Calculations on interstitial F near the interface of amorphous Al2O3 on amorphous InGaZnO4 (6.3 Å into the amorphous InGaZnO4 from interface 2, bonded to 2 In at charge +1, bonded to 2 In + 1 Zn at charge -1) with HSE06 hybrid DFT (remark: one site in one model; a metastable level; involves a charge at which the stack's own anions bond to each other; this method missed its lab check) yield a (+1/0) charge transition level above the VBM of amorphous InGaZnO<sub>4</sub> of 1.98 eV, a (+1/0) charge transition level below the CBM of amorphous InGaZnO<sub>4</sub> of 0.65 eV, a (+1/0) charge transition level above the VBM of amorphous Al<sub>2</sub>O<sub>3</sub> of 1.91 eV and a (+1/0) charge transition level below the CBM of amorphous Al<sub>2</sub>O<sub>3</sub> of 3.53 eV.